a hydrogen-like model (on r²SCAN's band mass) run on orthorhombic lithium strontium oxide (Li₂SrO₂) (space group Pnma, #62), F-on-O substitution (F_O) (remark: a hydrogen-like estimate) finished: depth of the donor level below the CBM = 0.06 eV, depth ΔE of the deepest defect level from the closer of Ec and Ev = 0.06 eV